Computed values

r2SCAN+rVV10 run on Al2SnTe in I-42d, (211) surface finished: surface energy σ = 0.70 J/m²
r2SCAN run on rhombohedral Y2Co3Al in R-3m finished: elastic shear modulus = 38 GPa, elastic modulus (E) = 102 GPa